DFT results

Task: estimate the r2SCAN+rVV10 result for the reaction Ru(tmm)(CO)3 → Ru(tmm)(CO)2* + CO* (Ru(tmm)(CO)3 = tricarbonyl(trimethylenemethane)ruthenium) at a full inhibitor layer of butyltrihydroxysilane (bound by Si(nBu)(OH)3 → SiC4H11O3* + ½ H2; 5.4 per nm²), less one molecule per cell, on clean (111) surface of copper (1.48 nm² cell) (remark: not checked against measurements; a lower path may exist; a surface atom is drawn up, over an unknown barrier; from a constrained structure, not a true saddle; the inhibitors move aside, over an unknown barrier; the reference layer relaxed to a lower form).
Answer: transition-state energy (relative to the separated reactants) 3.85 eV, activation barrier (from the adsorbed state) 4.27 eV and shift of the transition-state energy by the inhibitor (inhibited less uninhibited surface, each at its best site) 4.47 eV

Task: estimate the optB88-vdW//r2SCAN+rVV10 result for W(CO)6 adsorbed on a full inhibitor layer of butanethiol (bound by BuSH → C4H9S* + ½ H2; 6.1 per nm²) on bare W(110) (1.48 nm² cell) (remark: not checked against measurements).
Answer: molecular adsorption energy (negative if bound) -0.44 eV

Task: estimate the transition-state theory on HSE06-D3(BJ)//r2SCAN+rVV10 result for ZrCl4 adsorbed on a full inhibitor layer of (dimethylamino)trimethylsilane (bound by SiMe3(NMe2) + H* → SiC3H9* + C2H7N; 2.5 per nm²), less one molecule per cell, on amorphous HfO2 surface bearing 6.7 OH groups per nm² (1.19 nm² cell, gas at 10 Pa) (remark: not checked against measurements; one patch of a glass that a learned potential made; with estimated vibrations).
Answer: log10 of the equilibrium fractional coverage by the intact molecule, ignoring reactions (250 °C) 0.0

Task: estimate the HSE06-D3(BJ)//r2SCAN+rVV10 result for the reaction Mo(MeCp)(CO)(NO)* + H2 → MoH(CO)(NO)* + MeCpH on amorphous MoO3 with 4.1 OH per nm² (a model of molybdenum's native oxide), carrying the product of Mo(MeCp)(CO)2(NO) → Mo(MeCp)(CO)(NO)* + CO (1.46 nm² cell) (remark: not checked against measurements; its electronic state is in doubt; one patch of a glass that a learned potential made; the precursor's own reaction is doubtful).
Answer: reaction energy (from the separated reactants to the adsorbed products) 0.25 eV, reaction energy (from the separated reactants to the separated products) 1.40 eV and desorption energy of the gaseous product 1.16 eV

Q: What does transition-state theory on rev-vdW-DF2//r2SCAN+rVV10 give for Si(NCO)4 adsorbed on a full inhibitor layer of (dimethylamino)trimethylsilane (bound by SiMe3(NMe2) + H* → SiC3H9* + C2H7N; 2.8 per nm²), less one molecule per cell, on amorphous SiO2 surface bearing 4.1 OH groups per nm² (1.45 nm² cell, gas at 10 Pa) (remark: not checked against measurements; one patch of a glass that a learned potential made; the slab has a lower form; with estimated vibrations)?
A: The log10 of the equilibrium fractional coverage by the intact molecule, ignoring reactions (250 °C) is -7.5.

Q: What does optB88-vdW//r2SCAN+rVV10 give for the reaction O-H* + HfCpCl3 → O-Hf(C5H5)Cl2* + HCl (HfCpCl3 = trichloro(cyclopentadienyl)hafnium) on disordered RuO2 layer on Ru(0001), with 3.8 OH per nm² (a model of ruthenium's native oxide) (1.57 nm² cell) (remark: not checked against measurements; its electronic state is in doubt; one patch of a glass that a learned potential made; other bonds change too)?
A: The reaction energy (from the separated reactants to the separated products) is -0.37 eV.

Q: What does transition-state theory on rev-vdW-DF2//r2SCAN+rVV10 give for the reaction MoOCl3* + H2 → MoHCl3(OH)* on TiN(111) with the next layer's N sites all occupied by O, H on one in three O, and the product of MoOCl4 reacting at O-H* to give O-MoOCl3* and HCl (0.93 nm² cell, gas at 10 Pa) (remark: not checked against measurements; other bonds change too; the precursor's own reaction is doubtful; with estimated vibrations)?
A: The log10 of the rate constant of the reaction from the adsorbed state in s⁻¹ (250 °C) is -4.0.

Q: What does transition-state theory on optB88-vdW//r2SCAN+rVV10 give for MoCl5 adsorbed on a full inhibitor layer of aniline (bound by aniline → C6H6N* + ½ H2; 3.9 per nm²), less one molecule per cell, on Mo(110)-(2×1)-O (0.5 ML, threefold hollow sites) (1.82 nm² cell) (remark: not checked against measurements; the adsorbed precursor is ionized, so this holds only at about one per cell; with estimated vibrations)?
A: The Arrhenius activation energy of molecular desorption (400 °C) is 1.17 eV, the log10 of the rate constant of molecular desorption in s⁻¹ (250 °C) is 5.5, the log10 of the rate constant of molecular desorption in s⁻¹ (400 °C) is 8.1 and the log10 of the rate constant of molecular desorption in s⁻¹ (550 °C) is 9.7.

Q: What does transition-state theory on rev-vdW-DF2//r2SCAN+rVV10 give for bis(ethylcyclopentadienyl)ruthenium adsorbed on a full inhibitor layer of (dimethylamino)trimethylsilane (bound by SiMe3(NMe2) + H* → SiC3H9* + C2H7N; 2.8 per nm²), less one molecule per cell, on wurtzite CoO(0001) with 5.7 bridging OH per nm² (a model of cobalt's native oxide) (1.40 nm² cell) (remark: not checked against measurements; this method nearly closes the oxide's gap; with estimated vibrations)?
A: The Arrhenius activation energy of molecular desorption (250 °C) is 0.72 eV, the log10 of the rate constant of molecular desorption in s⁻¹ (150 °C) is 9.6, the log10 of the rate constant of molecular desorption in s⁻¹ (250 °C) is 11.3 and the log10 of the rate constant of molecular desorption in s⁻¹ (350 °C) is 12.4.

Q: What does transition-state theory on r2SCAN+rVV10 give for the reaction MeSO3H → CH3O3S* + H* (by C-H scission; MeSO3H = methanesulfonic acid) on clean (0001) surface of ruthenium (1.01 nm² cell, gas at 10 Pa) (remark: this method missed its lab check on sticking probabilities; a lower, reacted state exists; with estimated vibrations)?
A: The log10 of the prefactor of the reaction from the adsorbed state in s⁻¹ (250 °C) is 12.8 and the log10 of the rate constant of the reaction from the adsorbed state in s⁻¹ (250 °C) is 8.2.

Q: What does transition-state theory on r2SCAN+rVV10 give for MoO2Cl2 adsorbed on a full inhibitor layer of butanethiol (bound by BuSH → C4H9S* + ½ H2; 6.5 per nm²) on bare NiAl(110) (0.92 nm² cell, gas at 10 Pa) (remark: not checked against measurements; with estimated vibrations)?
A: The log10 of the equilibrium fractional coverage by the intact molecule, ignoring reactions (400 °C) is -8.7.

Task: estimate the ωB97M-V//r2SCAN+rVV10 result for Mo(CO)6 adsorbed on a full inhibitor layer of octylphosphonic acid (bound by OctPO3H2 + NH2* → PC8H18O3* + NH3; 4.3 per nm²) on amorphous Si3N4 with 4.3 NH2 and 4.3 NH per nm² (1.16 nm² cell) (remark: not checked against measurements; one patch of a glass that a learned potential made; the slab has a lower form).
Answer: molecular adsorption energy (negative if bound) -0.54 eV

Task: estimate the r2SCAN+rVV10 result for the reaction Si-H* + Mo(NtBu)2(NMe2)2 → Si-NMe2* + MoH(NtBu)2(NMe2) (Mo(NtBu)2(NMe2)2 = bis(tert-butylimido)bis(dimethylamido)molybdenum) on Si(100)-(2×1) with two H per dimer, one on each dimer atom (2.36 nm² cell).
Answer: length of the new Si-N bond in the product 1.73 Å